Crystal; Space group; System; Method; Remark; Result
dissociation of AsH2I into AsH2 and I in the gas phase; -; -; ωB97M-V//ωB97X-D3(BJ); not checked against measurements; bond dissociation energy D_0 1.95 eV
SiF2I adsorbed on Si-terminated MnP-type RhSi(011) (axes b < a < c); -; -; RPBE//rev-vdW-DF2; "the same calculation in rev-vdW-DF2 missed its lab check; some starts fell apart, so it may be short-lived"; formation energy referenced to gas-phase HF, SiH4, HI and H2 -3.40 eV
[Ti(C2H4NO2)2(OH)2](aq); -; "distorted octahedral, singlet, ligand bound by 2 amine N and 2 carboxyl O; ligand, in any protonation state: glycinate"; ωB97M-V/SMD//B3LYP-D4 with no outer waters; -; "intrinsic atomic orbital (IAO) charge of the Ti atom 1.46 e; mean intrinsic atomic orbital charge per glycinate ligand -0.39 e; average OH ligand charge (IAO) -0.34 e; maximum hydrogen IAO charge 0.415 e"
β-Si3N4(0001) with 6.0 × 10¹⁴ cm⁻² OH and 6.0 × 10¹⁴ cm⁻² NH; -; bis(tert-butylimido)bis(dimethylamido)molybdenum adsorbed, supercell area of 1.50 nm²; HSE06-D3(BJ)//r2SCAN+rVV10; "not checked against measurements; the slab has a lower form"; non-dissociative adsorption energy (negative if bound) -1.18 eV
H interstitial in amorphous Ga-Zn-O (Ga:Zn = 1:1); -; mean of 12 sites, hydroxyl O bonded to 1 Ga + 1 Zn, E_F = E_CBM, relative to ½H2; HSE06 hybrid DFT; "a learned potential made the glass; not checked against measurements"; formation energy in charge state +1 -0.08 eV
α-Ga2O3; -; Zr atom occupying a Ga lattice site (Zr(Ga)), q = +1, defect density 1×10²⁰ cm⁻³, without phonon-carrier scattering, orientational average; r2SCAN + T-matrix and Boltzmann transport; "this method missed its lab check on dopants that give free carriers; the defect's scattering is probably a little low"; "decrease in the lattice contribution to the thermal conductivity at 300 K 7.6 %; additional thermal resistivity at 300 K 5.0 m K/kW"
reaction Zn(iPr-amd)* → Zn* + iPr-amd* on Cu(111); -; iPr-amd: N,N'-diisopropylacetamidinate; RPBE//rev-vdW-DF2; this method puts whole depositions too far uphill; ΔE_rxn (species adsorbed separately) 1.13 eV
MnCl2(10-14); -; reaction Mn* + 2 Cl* + pyridine(g) → Mn vacancy + MnCl2(py)(g) (py = pyridine) at a top Mn atom (originally bonded to 5 Cl), cell area 1.58 nm²; r2SCAN+rVV10; not checked against measurements; ΔE_overall per atom removed 1.53 eV
F⁻-induced Zr–O bond scission in the ZrO2 model cluster Zr(OH)2F-OZr(OH)3 in water; -; 3 extra explicit H2O, [etchant] = 1 M, incoming ligand coordinates to the metal first; LC-ωPBE-D3(BJ)/SMD//B3LYP-D4; "this method missed its lab check; includes the metal's uptake of water; the metal may hold too few waters; forms with a further bridge, which can be much lower, were left out"; "G(reactant complex) − G(separated reactants) at 25 °C -30.6 kJ mol⁻¹; first transition-state free energy with respect to infinitely separated reactants (zirconium–fluorine bond formation and hydrogen transfer, 25 °C) -17.3 kJ mol⁻¹; ΔG of the intermediate vs. separated reactants (bond intact, new ligand other than H2O on the metal, 25 °C) -108.4 kJ mol⁻¹; ΔG‡(TS2) with respect to the separated reactants for Zr–O bond scission at 25 °C -50.8 kJ mol⁻¹; Gibbs energy ΔG of the post-reactive complex relative to the reactants at infinite separation (25 °C) -61.2 kJ mol⁻¹"
RuSi; Pm-3m; Ti on Si's site; r2SCAN meta-GGA; not checked against measurements; "formation energy relative to the most stable Ti site in the extreme Ru-rich limit, where a native defect has zero formation energy 0.00 eV; formation energy relative to the most stable Ti site in the extreme Si-rich limit, where a native defect has zero formation energy 0.09 eV; formation energy above that of the most favorable Ti site, for chemical potentials at the middle of their allowed range 0.00 eV"
amorphous InGaZnO4 of low density (5.53 g/cm³); -; "Ga atom (neighbours O at 1.83, 1.83 and 1.88 Å; nearest metal Ga at 2.64 Å; 4.57 Å from the defect) with the most spin in its sphere at an O vacancy holding one H (charge 0; as H on metal; the missing O was bonded to 1 In and 2 Ga; nearest metals Ga at 1.6 Å, In at 2.1 Å, Ga at 2.4 Å, In at 3.5 Å and Zn at 3.5 Å)"; LAK on r2SCAN geometries; "a learned potential made the glass; this form is never the stable one in HSE06"; "local s spin magnetization inside the PAW sphere 0.072 electrons; p spin population ρ_p inside the atom's PAW sphere 0.093 electrons; d-orbital spin population in the atom's PAW sphere 0.009 electrons"
CHOH* dissociation into CH* and OH* on Ni(111); -; -; rev-vdW-DF2; this method missed its lab check; energy barrier for the surface reaction from the adsorbed initial state 0.69 eV
amorphous In-Ga-Zn-O (In:Ga:Zn = 5:1:3); -; "Zn atom (bonded to 5 O; 3.83 Å from the defect) at an O vacancy holding one H (charge +1; as H on metal; the missing O was bonded to 3 In and 1 Ga; nearest metals Ga at 1.8 Å, In at 2.2 Å, In at 2.3 Å, In at 2.3 Å and In at 3.4 Å)"; HSE06 on r2SCAN geometries; "such values missed their lab check; a learned potential made the glass"; ⁶⁷Zn C_Q -8.3 MHz
Fe-for-Ti substitution complexed with V_O at a tetragonal BaTiO3 180° DW (wall plane (100)); -; a and b fixed to the SrTiO3 lattice, charge state +1, defect pair at (0.5, 0.5, 0.5) and (0.5, 0.5, 0) in the nonpolar parent cell, wall area 65 Å² per pair, wall kept planar during motion; PBEsol on r2SCAN+rVV10 geometries; "not checked against measurements; the defect partly reverses its neighbours; uncorrected for its images' field, which can attract the wall"; "migration barrier for the domain-wall step through the defect, easier direction 0.146 eV; energy barrier for the domain wall to step through the defect in the harder direction 0.148 eV; E_a for domain-wall motion past the defect (overall, easy direction) 0.337 eV; maximum cumulative energy rise as the domain wall passes the defect, harder direction 0.360 eV"
dissociation of PtOBr2 into PtBr2 and O in the gas phase; -; -; CCSD(T)//ωB97X-D3(BJ); "not checked against measurements; a ground state's spin is unsure"; bond dissociation energy D_0 2.52 eV
combined attack of HF and H3O⁺ on a Ge(OH)3-OGeH3 cluster representing GeO2 with Ge–O bond rupture in aqueous medium; -; 3 further explicit waters, etchant at 1 mol/L, its parts already together, a second alternative to the lowest path found, associative path; ωB97M-V/SMD//B3LYP-D4; this method missed its lab check; maximum Gibbs energy rise from the reactants or any minimum to a later transition state at 25 °C 39.7 kJ mol⁻¹
H-precovered 4H-SiC(0001) surface with bilayer steps, bare only where the reaction needs open sites; -; reaction H(g) + CH3* → CH2* + H2(g) (abstraction by a radical) at a surface C atom at a step's edge, neighbouring C capped by H, 2.62 nm² simulation cell; RPBE//r2SCAN+rVV10; r2SCAN+rVV10 missed its lab check on barriers; "surface reaction barrier from the adsorbed reactant, E_act 0.16 eV; ΔE‡ measured from the infinitely separated reactants 0.24 eV; reverse activation barrier measured from the adsorbed final state 0.76 eV; effective energy barrier including the desorption step (largest climb from any state to any later state) 0.24 eV"
SiCl2I2* on Si-terminated TiSi(210) (cell axes b < c < a); -; -; detailed balance with unit sticking on r2SCAN+rVV10//rev-vdW-DF2; "the same calculation in rev-vdW-DF2 missed its lab check on binding energies; an adsorbate has partly split; some starts fell apart, so it may be short-lived"; "log10 of the rate constant for desorption in s⁻¹ at 200 °C -2.9; log10 of the rate constant for desorption in s⁻¹ at 300 °C 0.5; log10 of the rate constant for desorption in s⁻¹ at 400 °C 2.9"
gas-phase dissociative electron attachment e⁻ + B(tBu)Cl2 → B(tBu)Cl⁻ + Cl; -; -; ωB97M-V//ωB97X-D3(BJ); not checked against measurements; E_th (thermochemical, 0 K) 4.53 eV
amorphous In-Ga-Zn-O (In:Ga:Zn = 5:1:6); -; "O atom (bonded to 2 In and 2 Zn; 2.78 Å from the defect) at interstitial H (charge +1; as a hydroxyl; nearest metals Zn at 2.4 Å, Zn at 2.5 Å, In at 2.5 Å, Zn at 2.5 Å and Ga at 2.6 Å)"; r2SCAN meta-GGA; "not checked against measurements; a learned potential made the glass; without the cell's charged background, about 0.2 eV higher per unit of positive charge; with the core hole its sign may differ"; "initial-state O 1s core-level binding energy shift relative to the O average in the defect-free film 0.33 eV; defect-induced initial-state shift in the O 1s binding energy of the same atom 0.08 eV"
bare CoSi2(111) slab whose topmost trilayer is Si–Co–Si; -; "surface Co atom (bonded to 7 Si, and to Cl of the adsorbate; 0.5 Å below the adsorbate-free surface's top heavy atom) beside adsorbed atomic Cl, adsorbate coverage of 0.91 per nm²"; r2SCAN ΔSCF on r2SCAN+rVV10 geometries; its lab check passed, but had no case like this; "Co 2p3/2 BE shift from the substrate signal -0.33 eV; Co 2p3/2 core-level shift excluding final-state screening, relative to the same line of the substrate -0.12 eV; final-state component of the Co 2p3/2 CLS (referenced to the substrate line) -0.21 eV"
La,Si-codoped t-Hf0.5Zr0.5O2 (P42/nmc) with 12.5% La and 6.25% Si on the cation sublattice and 3.12% of O sites vacant for charge compensation; -; σ = 0, single SQS configuration, Hf13Zr13La4Si2O62; r2SCAN+rVV10; "not checked against measurements; the tetragonal cell is distorted, and is tetragonal only on average"; "pseudocubic short-axis length 5.136 Å; b_pc (a_pc ≤ b_pc ≤ c_pc) 5.187 Å; longest pseudocubic lattice parameter 5.190 Å"
Mo (110), bare; -; "reaction EtSH → SEt* + H* (by S-H scission; EtSH = ethanethiol), supercell area of 1.12 nm²"; optB88-vdW//r2SCAN+rVV10; r2SCAN+rVV10 missed its lab check on barriers; "E_TS − E_IS, with the adsorbed state as initial state (IS) 0.18 eV; transition-state level, with the zero of energy at the separated reactants -1.51 eV"
diamond cubic Si; -; substitutional Co (Co(Si)), charge -2, spin 3/2, about Td symmetry, nucleus: Co with 4 Si at 2.31 Å, part of the defect and with the most spin; DD-PBE0 on HSE06 geometries; "transition-metal guests' couplings missed their lab check; sensitive to the k-mesh; the orbital term is left out, and may be large"; "isotropic hyperfine coupling constant of ⁵⁹Co -47.9 MHz; anisotropic ⁵⁹Co hyperfine parameter b (A∥ = a + 2b) 0.00 MHz"
(010) 180° domain wall in orthorhombic Pca21 ZrO2; -; with the tetragonal pattern reversed and the polar layers shifted by half a cell, at +2% biaxial strain across the polar axis; r2SCAN+rVV10; not checked against measurements; "computed energy band gap (of a single domain, on the supercell's k-mesh) 4.4 eV; computed energy band gap (with the walls, on the supercell's k-mesh) 4.2 eV; VBM shift relative to a single domain 0.05 eV; conduction-band edge shift relative to a single domain -0.17 eV"
Al(acac)(CH3) on the Pt(111) surface; -; acac: acetylacetonate; rev-vdW-DF2; -; "Bader net charge Q_ads 1.26 e; adsorption-induced work function change at a coverage of one adsorbate per 1.29 nm² -1.37 eV; wavenumber of the stiffest harmonic adsorbate mode 3122 cm^-1"
2×1-reconstructed (100) face of germanium with one hydrogen atom chemisorbed on every dimer atom; -; gain peak (mostly the Ge-H stretch of GeH bonded to three Ge) in the infrared difference spectrum (after less before, reacting groups only, field normal to the surface, 20 cm-1 line width) of the step Ge-H* + HfCl4 → Ge-HfCl3* + HCl, simulation cell of 1.3 nm²; r2SCAN+rVV10; "not checked against measurements; this method's intensities are noisy on Si and Ge, and weak ones by twofold or more; the product may have lower forms"; increase in infrared intensity per cell (equivalent single line of the same height) 14 km/mol
amorphous indium gallium oxide with an atomic In:Ga ratio of 2:1; -; "O atom (bonded to 1 In and 2 Ga; 3.72 Å from the defect) at interstitial H (charge +1; as a hydroxyl; nearest metals Ga at 2.3 Å, Ga at 2.5 Å, In at 2.7 Å, In at 3.1 Å and In at 3.3 Å)"; HSE06 on r2SCAN geometries; "such values missed their lab check; a learned potential made the glass; includes a lasting rearrangement of the glass"; oxygen-17 quadrupolar coupling C_Q 6.07 MHz
wurtzite AlN; -; Si-N pair (Si(Al)–N(i)), q = 0; r2SCAN meta-GGA; such values missed their lab check, which had only other elements; initial-state chemical shift of the Al 2p binding energy with respect to the defect-free host, averaged over 2 atoms located 3.7 Å from the center of the defect 0.17 eV
two-atom system of uncharged Sc and Te in free space; -; lowest-lying state found, rV(r)/(Z_1Z_2) in atomic units; scalar-relativistic r2SCAN; not checked against measurements; "Coulomb screening factor for atoms 2 Å apart -6.41e-05; Coulomb screening factor for atoms 2.2 Å apart -0.000413"
gas-phase reaction Pd(PMe3)4 → Pd(PMe3)3 + PMe3; -; -; a collision-limit estimate on ωB97M(2)//PBE0-D3(BJ); not checked against measurements; "upper bound on log10(k∞/s⁻¹) at 200 °C 10.5; upper bound on log10(k∞/s⁻¹) at 300 °C 12.3"
amorphous In-Ga-Zn-O (In:Ga:Zn = 1:3:2); -; "Ga atom (with a share of the trapped electrons; neighbours O at 1.85, 1.85 and 1.86 Å; nearest metal In at 2.67 Å; 1.6 Å from the defect) at an O vacancy (charge 0; the missing O was bonded to 2 In, 1 Ga and 1 Zn; nearest metals In at 1.4 Å, Ga at 1.6 Å, In at 2.5 Å, Zn at 2.6 Å and Ga at 3.7 Å)"; HSE06 on r2SCAN geometries; "such values missed their lab check; a learned potential made the glass"; "C_Q (e²qQ/h) of ⁷¹Ga 9.1 MHz; quadrupole asymmetry parameter η 0.42"